Simulation summary

grain-boundary S in fcc Cu, S11 (113)[1-10] symmetric tilt boundary, one solute atom per 0.85 nm²
functional: PBEsol
remark: the same calculation in r2SCAN missed its lab check
segregation energy from a substitutional site in bulk Cu (negative if bound) (most stable site): -0.35 eV